## freestanding (-111)-oriented monoclinic Hf0.5Zr0.5O2 (P21/c) thin film with a thickness of 5 cation layers, Hf and Zr in alternate planes, at +3% biaxial strain, bare
LDA on r²SCAN+rVV10 geometries results
remark: not checked against measurements
surface energy σ (mean of both faces, relative to the equally strained crystal): 1.45 J m⁻²
ΔE vs. unstrained bulk m-phase (P21/c): 536.5 meV per cation
excess energy of the equally strained parent bulk over the zero-strain bulk monoclinic polymorph (P21/c): 115.4 meV per cation
magnitude of the vacuum-level step across the film: 0.01 eV

## a free-standing (100) film of 8 cation layers cut from tetragonal (P42/nmc) ZrO2, indexed on a 3.6 × 3.6 × 5.2 Å cell, with 1 × (O added as a peroxide) on each face per 37 Å² cell
one-shot HSE06 on r²SCAN+rVV10 orbitals and geometries results
remark: not checked against measurements; it may have no barrier to the lower form; only metastable
surface energy σ (mean of both faces, relative to the crystal and free O2 at 0 K): 1.60 J m⁻²
E_rel w.r.t. monoclinic P21/c bulk and O2(g) at 0 K: 564.2 meV per cation

## isolated slab with 8 metal-atom layers built from bulk P42/nmc HfO2 in the (110) orientation, indexed on a 3.6 × 3.6 × 5.2 Å cell, bare
one-shot HSE06 on r²SCAN+rVV10 orbitals and geometries results
remark: not checked against measurements; it may have no barrier to the lower form; only metastable
surface energy σ (mean of both faces): 1.72 J m⁻²
energy with respect to the bulk monoclinic (P21/c) phase: 504.0 meV per cation